Simulation summary

crystal, symmetry, case, theory, remark, result
Ti₃SiO₈, #8, "vanadium-for-Ti substitution (5-fold site), 1 out of 9", DFT (r2SCAN), doubtful: the result may have an error that comes from the set-up or the analysis, highest spin magnetic moment among all atomic sites 0.749 μB
ordered WSe₀.₅Te₁.₅, #26, -, hybrid DFT (HSE06), -, electron effective mass m* 0.47 m0